Simulation summary

formula; symmetry; experiment; theory; longitudinal speed of sound in a polycrystal [km/s]; transverse speed of sound in a polycrystal [km/s]; elastic Debye temperature [K]
Rh7Sn; #225; -; DFT-PBEsol; 6.016; 3.326; 456.2
MgZn5TeSSe4; #8; -; DFT-PBEsol; 4.322; 2.218; 258.9
CuInSn; #216; -; PET-OMat-S (machine-learned potential); 3.424; 1.587; 190.0
Pt2CoAl; #123; -; DFT-PBEsol; 4.945; 2.618; 366.1
YAgCuIn; #216; -; PET-MAD-S 1.6 (machine-learned potential); 3.729; 1.778; 220.6
SnCoGe; #216; -; PET-OMAD-S (machine-learned potential); 4.482; 2.142; 280.1
Ag2AlBTe3Se; #1; -; DFT-PBEsol; 3.819; 1.873; 213.6
In3Al2P4N; #44; -; DFT-PBEsol; 5.652; 3.016; 364.9
Co3Ni5; #10; -; DFT-PBEsol; 6.500; 3.587; 545.3
L12 Pd3Sn; -; -; DFT-r2SCAN; 4.706; 2.339; 309.6
Al3Ga2N4P; #44; -; DFT-PBEsol; 8.187; 4.645; 666.7
KBaSb; #216; -; DFT-PBEsol; 3.033; 1.631; 152.6
Lu2AsPO8; I-4m2; -; DFT-r2SCAN; 6.162; 3.286; 475.9
TiCuAl6; #225; -; PET-OMAD-S (machine-learned potential); 6.015; 3.450; 461.5
ScTi2N2; #71; -; DFT-PBEsol; 8.780; 5.337; 765.1
Nb6MoW5; Imm2; -; DFT-PBEsol; 5.256; 2.579; 339.5
VWGe2Si2; #12; -; DFT-PBEsol; 6.681; 4.169; 571.1
ordered Na1.5Li1.5H2At; #21; -; DFT-PBEsol; 3.198; 1.853; 237.0
Hf3VN; #221; -; SevenNet-0 (machine-learned potential); 4.687; 2.335; 298.1
Mn4Fe3Ni; Fmm2; -; DFT-PBEsol; 7.652; 4.320; 662.0
Sn6SiO8; F-43m; -; rVV10; 3.715; 2.050; 254.6
V2Cr2Mo; #38; -; DFT-PBEsol; 6.805; 3.393; 486.7
MgY3C; Pm-3m; -; PET-OMAD-S (machine-learned potential); 5.493; 3.283; 376.2
cubic titanium(IV) sulfide; #227; TiS2 (P-3m1): Debye temperature 234 K (powder, calorimetric, from T^3 term, counting one atom per formula unit, low-temperature heat capacity); DFT-PBEsol; 5.318; 3.060; 382.6